{"compound": "clean RuAl(110) surface", "system": "O atom (bonded to C; O-C 1.18 Å; one of 2 alike) of intact adsorbed dicobalt hexacarbonyl tert-butylacetylene, θ = 1.00 nm⁻²", "method": "r²SCAN+rVV10", "remark": "partly dissociated, with a bond stretched by over 18%; at best metastable, as a reacted form is lower", "z coordinate relative to the highest non-hydrogen atom of the slab without adsorbate [Å]": 2.8}
{"compound": "amorphous SiO₂ surface at a coverage of 4.1 OH per nm²", "system": "surface O atom (bonded to Si, and to Mo of the adsorbate; level with the adsorbate-free surface's top heavy atom) beside the adsorbed product of the step O-H* + O-MoCl4* → (O)2MoCl3* + HCl (earlier: MoCl5 binds at O-H and loses Cl as HCl), θ = 0.69 nm⁻²", "method": "HSE06 ΔSCF on r²SCAN+rVV10 geometries", "remark": "its lab check passed, but had no case like this; one small patch, and a learned potential made the glass; the surface is metastable, as it has a lower form; the product may have lower forms", "O 1s binding energy (referenced to the vacuum level of the adsorbate-free surface, calibrated to one measured line) [eV]": 538.79, "O 1s binding energy shift relative to the substrate peak [eV]": 0.62}
{"compound": "zinc-blende GeSi", "system": "Fᵢ center, modeled as ordered, q = +1 defects at 1E20/cm³, no phonon scattering by electrons or holes", "method": "r²SCAN + T-matrix and Boltzmann transport", "remark": "this method missed its lab check on dopants that give free carriers; the real, disordered material conducts heat much less well; rough, as an atom is too loosely held to be harmonic; its structure depends on the supercell's size", "κ_lat at 300 K with defect-induced IFC changes alone (defect mass set to zero) [W m⁻¹ K⁻¹]": 52.2}
{"compound": "Zn/Ti co-substituted AlN in the layered hexagonal phase, kept flat, with cation-site fractions of 16.7% and 16.7%, respectively", "system": "εxx = εyy = +3% referred to the wurtzite phase's (0001) plane, one SQS realization, Al₃₂Zn₈Ti₈N₄₈", "method": "r²SCAN+rVV10", "remark": "not checked against measurements", "relative energy with respect to the wurtzite film [meV per formula unit]": 141.9}
{"compound": "one Bi atom adsorbed on Si(111) with each topmost Si atom capped by a single F", "method": "r²SCAN+rVV10", "remark": "this method missed its lab check on metal adatoms; the adatom is metastable, as it's lower once it enters or rearranges the surface; an idealized termination", "Eb of the adatom relative to the free atom (negative = bound) [eV]": -0.141}
{"compound": "amorphous In-Ga oxide (In:Ga = 1:2)", "system": "Ga atom (bonded to 4 O at 1.77 to 1.92 Å), defect-free, quenched sample 8", "method": "HSE06 on r²SCAN geometries", "remark": "such values missed their lab check; a learned potential made the glass", "⁷¹Ga NMR quadrupolar coupling parameter C_Q [MHz]": 23.3}
{"compound": "wurtzite Al₀.₇₅Sc₀.₂₅N:Hf with 6.25% cation-site substitution and 2.08% of cation sites vacant for charge compensation", "system": "(0001) film, +1% biaxial strain, one Al₃₂Sc₁₂Hf₃N₄₈ SQS, lowest-barrier unconstrained switching path found, 48 f.u.", "method": "r²SCAN+rVV10", "volume per cation site (TS) [Å3]": 22.94, "lattice parameter ratio c/a of the transition-state structure": 1.466, "computed E_gap (at the transition state) [eV]": 2.86}
{"compound": "cleavage of CH₂CCH₂* into CH₂CCH* and H* on Al/Cu-terminated η2-CuAl(001) (setting with b shortest and a longest)", "method": "optB88-vdW//rev-vdW-DF2", "remark": "not checked against measurements", "energy of reaction with all species adsorbed separately [eV]": 0.79}
{"compound": "aqueous [WF5(H2O)]⁻", "system": "octahedral, triplet", "method": "ωB97M-V/SMD//B3LYP-D4 with no outer waters", "HOMO energy [eV]": -7.308, "lowest virtual orbital energy εL (possibly a diffuse state) [eV]": 0.724, "solvation free energy (continuum model) [kJ/mol]": -306.6, "magnitude of the dipole moment with the center of mass as origin [D]": 10.20}
{"compound": "ZnO", "space_group": "P6₃mc", "system": "Cu substituting for Zn at an a-type threading edge dislocation (TED), Burgers vector 1/3⟨11-20⟩, line along [0001], glide plane (1-100), core structure: 8 ring, one defect per 10.4 Å of line", "method": "r²SCAN", "remark": "not checked against measurements", "charge transition level ε(+1/0) in the bulk, relative to the VBM [eV]": 0.09}
{"compound": "acid hydrolysis of the Si–H bond in SiH₃-H by aqueous H₃O⁺", "system": "3 extra explicit H2O, [etchant] = 1 M, direct route, no adduct", "method": "ωB97M-V/C-PCM//B3LYP-D4", "remark": "this method missed its lab check; probably too high, as the hydronium must stay beside the bond", "Gibbs free energy barrier at 25 °C (largest rise from the reactants or any preceding minimum) [kJ/mol]": 128.6, "log10 of the Eyring rate constant per bond (s⁻¹) at 25 °C and 1 M etchant": -9.7}
{"compound": "m-HfO₂", "system": "Sr_Hf-Ta_Hf complex, charge -1, atom: O with 1 Ta at 1.94 Å, 1 Hf at 1.99 Å and 1 Sr at 2.28 Å, 1.9 Å from the defect", "method": "r²SCAN", "net Bader charge on O in the ground state [e]": -1.24, "change in O Bader charge relative to the perfect crystal [e]": 0.05}
{"compound": "MgCl₂ (101̄4)", "system": "reaction Mg* + 2 Cl* + 2 Htfac(g) → Mg vacancy + Mg(tfac)2(g) + 2 HCl(g) (tfac = trifluoroacetylacetonate) at a top Mg atom (originally bonded to 5 Cl), 1.56 nm^2 surface supercell", "method": "RPBE//r²SCAN+rVV10", "remark": "r2SCAN+rVV10 missed its lab check on which materials etch", "overall reaction energy, normalised to the number of atoms removed [eV]": 1.03}
{"compound": "amorphous In-Zn oxide (In:Zn = 1:2)", "system": "Zn atom (bonded to 4 O; 2.63 Å from the defect) at interstitial H (charge -1; as a hydroxyl; nearest metals Zn at 2.2 Å, Zn at 2.2 Å, Zn at 2.6 Å, In at 2.7 Å and In at 2.9 Å)", "method": "HSE06 on r²SCAN geometries", "remark": "such values missed their lab check; a learned potential made the glass; it may ionize in a larger cell; metals trap two of the electrons, and in HSE06 such forms are almost never as stable as charge +1", "nuclear quadrupole coupling constant C_Q of ⁶⁷Zn [MHz]": -20.8}
{"compound": "Ge₄SeS₃", "space_group": "P1̄", "system": "Naᵢ center, ordered alloy, elemental reference states for all atomic chemical potentials", "method": "r²SCAN+rVV10 with HSE06 band edges", "remark": "a lower state may be missing; not checked against measurements", "formation energy with the Fermi level at midgap [eV]": -0.01, "lowest-formation-energy charge state at midgap [e]": 1}
{"compound": "single Cu adatom on the Al(111) surface whose outermost layer is one-quarter Co", "method": "transition-state theory on PBEsol", "remark": "not checked against measurements; the adatom is partly embedded, or the surface buckles under it; the clean slab's structure differs between functionals; the added element's arrangement is assumed; the prefactor is assumed, and may be tenfold off", "single-path hopping rate in the most favorable direction at 25 °C [s⁻¹]": 6.2e-15, "single-path hopping rate in the most favorable direction at 100 °C [s⁻¹]": 1.5e-09, "single-path hopping rate in the most favorable direction at 250 °C [s⁻¹]": 0.0021, "single-path hopping rate in the most favorable direction at 400 °C [s⁻¹]": 5.3}
{"compound": "tetragonal (P42/nmc) ZrO2 with Y on 3.12% of the cation sites, Gd on 3.12% of the cation sites and compensating vacancies on 1.56% of the O sites", "system": "stress-free, one quasi-random Zr30YGdO63 cell", "method": "r²SCAN+rVV10", "remark": "not checked against measurements", "K_VRH [GPa]": 193, "Hill-averaged shear modulus [GPa]": 77}
{"compound": "reaction MoHCp(CO)3* → MoHCp(CO)2* + CO* on Mo(110) precovered with 11.4 O per nm²", "system": "cell cross-section 1.75 nm^2", "method": "harmonic transition-state theory on optB88-vdW//rev-vdW-DF2", "remark": "the same calculation in rev-vdW-DF2 missed its lab check on clean surfaces' barriers; the layer has a lower arrangement that the search missed; may be too fast, as any rise to the separated fragments isn't counted", "log₁₀ of the reaction probability per gas-surface collision at 300 °C, without blocking by the layer": 0.0}
{"compound": "clean RuO₂(110) surface", "system": "etch step CH3F(g) → CH3 (on 1 Ru) + F (on 1 Ru) (CH3F breaking its C-F bond), 1.18 nm^2 surface supercell", "method": "r²SCAN+rVV10", "remark": "r2SCAN+rVV10's magnetism here may be an artefact", "zero-point energy contribution to the activation energy from the adsorbed state [eV]": -0.16, "ΔZPE of the transition state relative to the separated reactants [eV]": -0.09, "zero-point energy change upon adsorption prior to reaction [eV]": 0.07, "change in zero-point energy from the separated reactants to the product [eV]": -0.03}
{"compound": "hydroxylated m-ZrO₂(1̄11) at a bridging OH coverage of 4.5 nm⁻²", "system": "surface O atom (bonded to 3 Zr, and to Si of the adsorbate; 0.9 Å below the adsorbate-free surface's top heavy atom) beside intact adsorbed SiF4, θ = 0.75 nm⁻²", "method": "r²SCAN+rVV10", "remark": "a bond of the surface opens", "O-Zr bond length (min) [Å]": 2.24, "d_max(O–Zr) [Å]": 2.34, "r(O_surf–Si_ads) [Å]": 1.78}
{"compound": "gas-phase dissociation InCl2(NMe2)⁺ → InCl2 + NMe2⁺ (rearranged)", "method": "ωB97M-V//ωB97X-D3(BJ)", "remark": "not checked against measurements", "dissociation energy D_0 [eV]": 0.12}
{"compound": "In2O3 (Ia-3) with Te on 3.12% of the In sites (9.5×10²⁰ cm⁻³)", "system": "periodic array of neutral dopants, site beside 6 O, at the undoped r2SCAN lattice, site symmetry 3, no spin-orbit coupling", "method": "HSE06 on r²SCAN geometries", "remark": "not checked against measurements; another form is close in energy, and other methods may prefer it", "computed mean height above the valence band edge of the impurity band in the forbidden gap [eV]": 1.20, "computed lowest energy of the dopant-induced band in the gap, referenced to the top of the valence band [eV]": 0.99, "computed E_max(in-gap impurity band) − Ev [eV]": 1.21, "fractional occupation of the impurity band in the band gap [%]": 100, "degree of localisation on Te of the impurity band in the gap [%]": 25, "weight of the in-gap impurity band on the neighbors of Te [%]": 58}
{"compound": "amorphous indium gallium oxide with an atomic In:Ga ratio of 1:5", "system": "O atom (bonded to 1 In and 2 Ga; 2.70 Å from the defect) at interstitial H (charge -1; as a hydroxyl; nearest metals Ga at 2.6 Å, In at 2.7 Å, Ga at 2.8 Å, Ga at 3.1 Å and Ga at 3.2 Å)", "method": "r²SCAN", "remark": "such values missed their lab check; a learned potential made the glass; metals trap two of the electrons, and in HSE06 such forms are almost never as stable as charge +1; includes a lasting rearrangement of the glass", "oxygen-17 quadrupolar coupling C_Q [MHz]": 5.55, "EFG asymmetry parameter η": 0.52}
{"compound": "rhombohedral perovskite AlLaO₃", "system": "Ag diffusing interstitially, path: the lowest for long-range travel, charge +2", "method": "HSE", "remark": "rough, as the host's stress is far from linear; depends on the cell's size; not checked against measurements", "migration volume (positive if pressure raises the barrier) [Å3]": 4.7}
{"compound": "a-InGaZnO₄ (low density, 5.24 g/cc)", "system": "O atom (bonded to 2 In and 1 Ga; to 2 In and 2 Ga without the defect; 3.21 Å from the defect) at interstitial H (charge +1; as a hydroxyl; nearest metals Ga at 2.4 Å, Ga at 2.6 Å, In at 2.8 Å, In at 3.1 Å and Zn at 3.3 Å)", "method": "r²SCAN", "remark": "not checked against measurements; a learned potential made the glass; includes a lasting rearrangement of the glass; without the cell's charged background, about 0.2 eV higher per unit of positive charge; with the core hole its sign may differ", "initial-state O 1s core-level binding energy shift relative to the O average in the defect-free film [eV]": 0.17, "initial-state ΔBE(O 1s) vs. the same atom without the defect [eV]": -0.04}
{"compound": "amorphous Al2O3 on amorphous InGaZn4O7", "system": "O atom (bonded to 3 Zn at 1.90 to 2.04 Å and 1 Sn at 2.09 Å; bonded to the added Sn; 6.2 Å into the amorphous InGaZn4O7 from the other interface) at Sn on Zn's site with added H (charge +3; 6.2 Å into the amorphous InGaZn4O7 from the interface) in a stack", "method": "HSE06 ΔSCF", "remark": "atoms' shifts narrowly missed their lab check; one small model of the interface; includes a wider rearrangement of the stack", "XPS binding-energy shift of O 1s from the same atom's defect-free value [eV]": 1.04}
{"compound": "Al3Hf", "space_group": "I4/mmm", "system": "free-standing 0.45 nm thick (101) film, D022 structure, 5 atomic layers, both faces Al-terminated and cut 0.90 Å above the next Al layer, 300 K, current along [1-1-1]", "method": "RPBE on rescaled r²SCAN geometries", "remark": "not checked against measurements", "ballistic conductance normalised to width [G₀/nm]": 4.24, "ballistic conductance per unit area [×10¹⁵ S/m²]": 0.723, "conductance per unit cross section relative to bulk in the ballistic limit": 1.53, "σ/σ_bulk in the constant relaxation time approximation with τ = τ_bulk": 1.25}
{"compound": "wurtzite AlN", "space_group": "P63mc", "system": "O on N's site next to Sc on Al's site, charge -1, atom: Al with 1 O at 1.77 Å and 3 N at 1.87 to 1.91 Å, 1.8 Å from the defect", "method": "PBEsol ΔSCF on r²SCAN geometries", "remark": "such values missed their lab check, which had only other elements", "Al 2p core-electron binding energy shift (ΔCEBE) relative to the pristine lattice [eV]": -0.23}
{"compound": "c-In₂O₃", "system": "Al_In-Al_In complex, charge +1, spin 1/2, on the In site with 6 O at a mean 2.18 Å and the In site with 6 O at a mean 2.19 Å, about C1 symmetry, nucleus: In with 6 O at 2.17 to 2.22 Å, 3.88 Å from the atom with the most spin", "method": "r²SCAN on HSE06 geometries", "quadrupolar coupling constant CQ of ¹¹⁵In [MHz]": 165, "net unpaired spin inside the atomic Voronoi polyhedron [electrons]": 0.001}
{"compound": "HCl-covered hexagonal La₂O₃(0001) (5.8 HCl per nm², starting from the bare surface)", "system": "1.20 nm^2 surface supercell", "method": "HSE06//r²SCAN+rVV10", "remark": "a rebuilt layer, which a real surface needn't reach", "vacuum level shift relative to the unmodified surface, referenced to the electrostatic potential deep in the slab [eV]": 1.19}
{"compound": "cubic zinc blende Zn₀.₆₇Mg₀.₃₃O with S replacing 2.08% of the anions", "system": "cell and ions relaxed to zero stress, single Zn₃₂Mg₁₆O₄₇S SQS cell", "method": "DFT-LDA", "remark": "not checked against measurements", "relative energy with respect to the wurtzite phase [meV per formula unit]": 22.4}
{"compound": "S at the coincidence interface of Cu(111) with two sheets of 2H-MoS2", "system": "interfacial solute density of one atom per 1.04 nm², 19:12 surface cells in coincidence at 6.6°, MoS₂ side strained by -0.2% and -0.2%", "method": "r²SCAN+rVV10", "remark": "the same calculation in r2SCAN missed its lab check; an idealized interface, with no sites tried inside the MoS2", "Rice-Wang change in work of separation per solute atom, solute on the Cu fracture surface (negative if embrittling) [eV]": -1.18, "change in ideal work of separation per area, solute remaining on the Cu surface [J/m2]": -0.18}